Computed values

m-hafnium oxide, C_O–H_i pair, most stable configuration of each charge state / HSE (remark: not checked against measurements) / transition level above valence band (+3/+1): 2.56 eV / pressure coefficient of the transition level's height above the valence band (+3/+1): -12 meV/GPa / pressure coefficient of the transition level's depth below the conduction band (+3/+1): 12 meV/GPa
germanium, Ru_i / G₀W₀@r2SCAN + r2SCAN relaxation energies (remark: an unsure finite-size correction; a lower state may be missing; spin-orbit coupling matters here, and is left out; less sure for a partly filled d or f shell; not converged with the cell's size; not checked against measurements) / transition level above valence band (0/-1): 0.48 eV
Te-site Sb in free-standing 2H-MoTe2 single layer / HSE (remark: such values missed their lab check) / transition level above valence band (+1/0): -0.07 eV / transition level below conduction band (+1/0): 1.64 eV / transition level relative to the vacuum level (+1/0): -5.29 eV / transition level above valence band (0/-1): 0.53 eV / transition level below conduction band (0/-1): 1.04 eV / transition level relative to the vacuum level (0/-1): -4.68 eV
Cu_i in amorphous ZnSnO3, mean of per-cell minimum-energy sites / r²SCAN (remark: not checked against measurements; a learned potential made the glass) / transition level above valence band (+2/+1): 0.90 eV
magnesium oxide, Se_O / G₀W₀@r2SCAN + r2SCAN relaxation energies (remark: the host's gap may be too narrow; not converged with the cell's size; not checked against measurements) / transition level above valence band (+1/0): 1.48 eV
O-site N in amorphous In-Ga mixed oxide ([In]:[Ga] = 1:1), average of 3 substituted O sites with 2 In and 1 Ga neighbors / HSE (remark: a learned potential made the glass; not checked against measurements, and a related check on crystals missed) / transition level above valence band (+1/-1): 1.64 eV
β-silicon nitride, Au_Si, total magnetization (μB): 0 for q = -1, 1 for q = -2, metastable minimum for q = -1 / HSE / transition level above valence band (-1/-2): 2.14 eV / transition level below conduction band (-1/-2): 3.62 eV
2H-MoS2 in P63/mmc, interstitial Ta / r2SCAN+rVV10 with HSE06 band edges (remark: a lower state may be missing; spin-orbit coupling matters here, and is left out; less sure for a partly filled d or f shell) / transition level above valence band (+2/+1): 0.96 eV / transition level below conduction band (+2/+1): 0.52 eV
cubic diamond (carbon), B_C–N_C pair, most stable configuration of each charge state / HSE / transition level above valence band (0/-1): 4.87 eV / pressure coefficient of the transition level's height above the valence band (0/-1): 13 meV/GPa / pressure coefficient of the transition level's depth below the conduction band (0/-1): -8 meV/GPa
magnesium aluminate spinel, B_i / r2SCAN with HSE06 band edges (remark: a lower state may be missing; the host's gap may be too narrow) / transition level above valence band (+1/0): 5.28 eV / transition level below conduction band (+1/0): 1.91 eV / transition level above valence band (0/-1): 5.85 eV / transition level below conduction band (0/-1): 1.33 eV
zirconia in No. 29, S_O, at the 4a Wyckoff position with 3 Zr + 1 O neighbours, average distance 2.23 Å / G₀W₀@r2SCAN + r2SCAN relaxation energies (remark: the host's gap may be too narrow; the carriers probably lie mostly on the host's atoms; not converged with the cell's size; not checked against measurements) / transition level above valence band (+2/0): 1.90 eV
IGZO in No. 10, W_In–Va_In pair, cation-ordered structure, lowest-energy configuration for each charge state / HSE (remark: not checked against measurements) / transition level above valence band (+1/0): 0.87 eV / pressure coefficient of the transition level's height above the valence band (+1/0): -14 meV/GPa / pressure coefficient of the transition level's depth below the conduction band (+1/0): 37 meV/GPa